Simulation summary

formula & space group & functional & formation enthalpy [eV per atom] \\
\hline
Y4AsP2 & Cmcm, #63 & r²SCAN & -1.6 \\
CoMnSe4 & P2/m & r2SCAN+rVV10 & -0.5 \\
K3YSc2Se6 & C2/m & r2SCAN+rVV10 & -1.9 \\
La6Ru2Ir & C2/m, #12 & r²SCAN & -0.3 \\
BaOsO4I & C2/m, #12 & r2SCAN+rVV10 & -1.6 \\
Zn2Pt2O7 & Fd-3m & r²SCAN & -0.8 \\
Sr4MgIn2 & R-3m & r²SCAN & -0.3 \\
Ti5Nb & Cmmm, #65 & r²SCAN & 0.1 \\